r2SCAN run on triclinic HgCd5S4Te2 (P1, No. 1) finished: calculated widest gap near the Fermi level = 0.358 eV, calculated gap between filled and empty levels = 0.358 eV
DD-PBE0 run on TiV2MoO10 (P4), neutral O vacancy (next to 1 Mo and 1 V), 28-atom cell (remark: doubtful) finished: calculated widest gap near the Fermi level = 1.119 eV
GW (G0W0 from PBEsol) run on tetragonal PbSr3Te4 (P4/mmm, No. 123), neutral strontium antisite on the lead site (Sr_Pb), 32 atoms/cell finished: calculated widest gap near the Fermi level = 1.833 eV, calculated gap between filled and empty levels = 1.833 eV
optB88-vdW run on rhombohedral ZnHgCd2Te4 (R3m, No. 160), aluminum-on-mercury substitution (Al_Hg), sublattice concentration 1/4 finished: calculated widest gap near the Fermi level = 0.301 eV, calculated gap between filled and empty levels = 0.000 eV
r2SCAN run on cubic TlNaCs2F6 (Fm-3m, No. 225) finished: calculated widest gap near the Fermi level = 4.396 eV, calculated gap between filled and empty levels = 4.396 eV
HSE06 run on monoclinic MgLiCsS2 (C2/m, No. 12), tellurium-on-sulfur substitution (Te_S) (5-fold site), sublattice concentration 1/12 finished: calculated widest gap near the Fermi level = 3.556 eV, calculated gap between filled and empty levels = 3.556 eV
HSE06 run on triclinic Zn5CdS2Se4 (P1, No. 1), silver-on-zinc substitution (Ag_Zn) (site 5 of 5), sublattice concentration 1/10 finished: calculated widest gap near the Fermi level = 2.099 eV, calculated gap between filled and empty levels = 0.000 eV
PBEsol run on chalcopyrite GaAgS2 (I-42d, No. 122), bismuth-on-silver substitution (Bi_Ag), Bi doping level: 12.5% finished: calculated widest gap near the Fermi level = 0.961 eV, calculated gap between filled and empty levels = 0.000 eV [measured: undoped GaAgS2 (chalcopyrite, I-42d): band gap = 2.55 eV]
HSE06 run on tetragonal SnCd2Se4 (I-42m, No. 121) finished: calculated widest gap near the Fermi level = 2.108 eV, calculated gap between filled and empty levels = 2.108 eV
r2SCAN run on orthorhombic Ga8PAs7 (Fmm2, No. 42), neutral arsenic antisite on the gallium site (As_Ga) (site 2 of 4), 32 atoms/cell finished: calculated widest gap near the Fermi level = 0.295 eV, calculated gap between filled and empty levels = 0.295 eV
HSE06 run on rhombohedral GaNa3F6 (R-3, No. 148), lead-on-gallium substitution (Pb_Ga), sublattice concentration 1/4 finished: calculated widest gap near the Fermi level = 3.410 eV, calculated gap between filled and empty levels = 1.504 eV, net spin moment of the cell = 1 μB, largest spin moment on one atom = 0.383 μB
r2SCAN run on orthorhombic AlGa7As8 (Fmm2, No. 42), zinc-on-gallium substitution (Zn_Ga) (site 2 of 3), sublattice concentration 1/14 finished: calculated widest gap near the Fermi level = 1.137 eV, calculated gap between filled and empty levels = 0.000 eV
HSE06 run on Sn2GeSi3N8 (R3m), Sb substituting for Sn (4-fold site), 1 in 4 finished: calculated widest gap near the Fermi level = 1.919 eV, calculated gap between filled and empty levels = 0.000 eV
HSE06 run on BGO (Bi4Ge3O12), magnesium-on-germanium substitution (Mg_Ge), sublattice concentration 1/6 finished: calculated widest gap near the Fermi level = 3.942 eV, calculated gap between filled and empty levels = 0.510 eV, net spin moment of the cell = 2 μB, largest spin moment on one atom = 0.160 μB [measured: undoped Bi4Ge3O12 (eulytite, I-43d): band gap = 4.1 eV (298 K, approximate)]
r2SCAN50 run on monoclinic Ti3Pb2SrO9 (Pm, No. 6) finished: calculated widest gap near the Fermi level = 6.325 eV, calculated gap between filled and empty levels = 6.325 eV
DD-RSH-CAM run on triclinic In7P4As3 (P1, No. 1) finished: calculated widest gap near the Fermi level = 0.856 eV, calculated gap between filled and empty levels = 0.856 eV